Task: estimate the RPBE result for Co_4/O-TiN(111) (full O layer on the next N sites) (putative global minimum, unreacted with the surface) (remark: the same calculation in r2SCAN+rVV10 missed its lab check; an idealized termination).
Answer: binding energy per atom against isolated adatoms (positive if bound) 0.33 eV, energy per atom relative to the bulk metal 1.94 eV, binding energy per atom against free atoms (positive if bound) 2.41 eV and energy to split into adsorbed clusters of 2 and 2 atoms 2.04 eV

Task: estimate the rev-vdW-DF2//r2SCAN+rVV10 result for SiCl₄ adsorbed on OH/H₂O-terminated GaN(0001), 3 OH and 1 H₂O per 4 top Ga atoms (molecular adsorbate, areal density 0.95 nm⁻²) (remark: not checked against measurements; partly dissociated, with a bond stretched by over 18%; the slab has an unscreened polarization field; the surface is metastable, as it has a lower form; at best metastable, as a reacted form is lower in r2SCAN+rVV10; a bond of the surface opens).
Answer: adsorption energy (negative if bound) -0.61 eV

Task: estimate the r2SCAN result for an In atom (bonded to 5 O; to 6 O without the defect; 2.24 Å from the defect) at an O vacancy (charge 0; the missing O was bonded to 3 In and 1 Zn; nearest metals Zn at 1.6 Å, In at 2.0 Å, In at 2.2 Å, In at 2.4 Å and In at 3.6 Å) in amorphous indium gallium zinc oxide with an atomic ratio of In:Ga:Zn = 5:1:3 (remark: not checked against measurements; a learned potential made the glass; it may ionize in a larger cell; with the core hole its sign may differ).
Answer: initial-state In 1s binding-energy shift (relative to its element's mean in the defect-free film) 0.35 eV and initial-state In 1s binding-energy shift (relative to the same atom without the defect) 0.36 eV

Q: What does HSE06 on r2SCAN geometries give for an H atom (neighbours Ga at 1.64 Å (which has 3 O), Ga at 2.05 Å (3 O); nearest O at 2.56 and 2.73 Å) at an O vacancy holding one H (charge 0; as H on metal; the missing O was bonded to 3 Ga; nearest metals Ga at 1.8 Å, Ga at 2.2 Å, Ga at 2.2 Å, Ga at 3.0 Å and Ga at 3.2 Å) in Ga₂O₃ in the amorphous phase (remark: not checked against measurements; a learned potential made the glass; this form is never the stable one in HSE06)?
A: The isotropic ¹H hyperfine coupling is -6.1 MHz, the principal ¹H hyperfine value (smallest in size) is -21.7 MHz, the principal ¹H hyperfine value (middle in size) is -22.7 MHz and the principal ¹H hyperfine value (largest in size) is 26.1 MHz.

Q: What does r2SCAN give for cation-deficient wurtzite Zn₀.₆₇Mg₀.₃₃O with 4.17% of cation sites vacant to compensate Ce on 4.17% of cation sites (zero stress, one Zn₂₈Mg₁₆Ce₂O₄₈ special quasirandom structure (SQS), single-domain) (remark: the same calculation in r2SCAN+rVV10 missed its lab check)?
A: The piezoelectric constant d33 is 20.3 pm/V, the piezoelectric constant d31 is -8.2 pm/V, the piezoelectric constant d15 is -8.7 pm/V and the piezoelectric constant d33,f of a clamped film (along c) is 10.02 pm/V.

Task: estimate the HISS result for V_O–H complex near the a-HfO₂/a-InGa₃Zn₂O₈ interface (at a depth of 1.0 Å in amorphous HfO₂ from interface 1) (remark: one site in one model; includes a wider rearrangement of the stack; a lower structure may be missing; the passivant doesn't stay bonded at the defect; not checked against measurements).
Answer: passivation reaction energy (negative if exothermic) exchanging atoms with H2 molecules (Fermi level at mid-gap of amorphous InGa3Zn2O8) -1.79 eV

Q: What does r2SCAN give for Ag on the Ti sublattice at the (011) twin in C54 TiSi₂ (3.53 nm⁻² solute, setting a < b < c)?
A: The shortest Ag-Si distance is 2.74 Å, the shortest Ag-Ti distance is 3.09 Å, the Bader charge of the Ag solute is -0.14 e and the expansion normal to the boundary, relative to the clean one is 0.07 Å.

Q: What does PBEsol give for zinc blende AlN co-doped with 16.7% Zn and 8.33% Ta on the cation sites (zero pressure, one Al₃₆Zn₈Ta₄N₄₈ SQS) (remark: not checked against measurements)?
A: The lattice constant a is 4.449 Å.

Q: What does r2SCAN give for a Ga atom (neighbours O at 1.82, 1.88 and 1.90 Å; nearest metal Zn at 2.80 Å; 3.0 Å from the defect) with the most spin in its sphere at an O vacancy holding one H (charge 0; as H on metal; the missing O was bonded to 2 Ga and 1 Zn; nearest metals Ga at 1.9 Å, Zn at 2.5 Å, Ga at 2.9 Å, Ga at 3.0 Å and In at 3.6 Å) in InGaZnO₄ in the amorphous phase (remark: a learned potential made the glass; this form is never the stable one in HSE06)?
A: The net s spin on the atom (in its PAW sphere) is 0.110 electrons, the net p spin on the atom (in its PAW sphere) is 0.117 electrons and the net d spin on the atom (in its PAW sphere) is 0.004 electrons.

Q: What does r2SCAN-D4/SMD//B3LYP-D4 with no outer waters give for the aqueous conversion of [Ga(OH)3(H2O)2] (trigonal bipyramidal, singlet) to [Ga(OH)3(H2O)] (tetrahedral, singlet) (stoichiometry completed with H₂O(l)) (remark: not checked against measurements)?
A: The standard Gibbs energy change at 25 °C is -4.4 kJ/mol.

Task: estimate the RPBE on r2SCAN+rVV10 geometries result for one hafnium atom on an unsupported 1H-phase WSe₂ monolayer with one selenium vacancy on the upper side (remark: not checked against measurements; from below, a trap on the path costs more to leave; assumes that the spin changes freely; leaving the opening costs more).
Answer: barrier to pass through the sheet from where it lands (from above) 4.30 eV and barrier to pass through the sheet from where it lands (from below) 0.28 eV

Q: What does r2SCAN+rVV10 give for HfI₄/Cu(111), clean surface (molecular adsorbate, areal density 1.14 nm⁻²) (remark: this method missed its lab check)?
A: The adsorption energy (negative if bound) is -2.82 eV.

Q: What does HSE06 at r2SCAN's lattice give for Ti on Si's site next to interstitial N in 4H-SiC [P63mc] (4H polytype, charge -1, Cs symmetry, local vibrational mode: the 2nd highest of 4, an asymmetric Si-N-Ti stretch)?
A: The harmonic wavenumber is 1035 cm-1.

Q: What does optB88-vdW//rev-vdW-DF2 give for the reaction SiClOC(CH3)(CHC(CH3)(O))* → SiOC(CH3)(CHC(CH3)(O))* + Cl* on Ni/Si-terminated NiSi(010) (axes b < a < c) (remark: not checked against measurements)?
A: The reaction energy (each species adsorbed separately) is 0.21 eV.

Task: estimate the PBEsol result for oxygen vacancy in a metal-insulator-metal structure with amorphous SiO₂ and Pt(111) electrodes (1.7 Å from the outermost electrode layer at interface 2, site with 2 Pt + 1 Si nearest neighbours, areal density 9.9×10¹³ cm⁻²) (remark: one site in one model; includes a wider rearrangement of the stack; not checked against measurements).
Answer: formation energy at the electrode's Fermi level (against O2 molecules) 2.34 eV, scavenging energy to move this site's O into the electrode (negative if favourable) (between the electrode's inner atoms) 3.35 eV and energy to move this site's O to the nearer interface (negative if favourable) 0.96 eV

Q: What does PBEsol ΔSCF on r2SCAN+rVV10 geometries give for a C atom (bonded to 3 H and C) of intact adsorbed EtOH on (2×2)-O/Ru(0001) (0.25 ML, hcp hollow) (adsorbate coverage of 0.99 per nm²) (remark: not checked against measurements; the hole is probably overscreened in this small cell)?
A: The core-level C 1s binding-energy shift (relative to C bonded to 3 H and C in gaseous EtOH, after adding the adsorbate-free surface's work function) is -0.49 eV.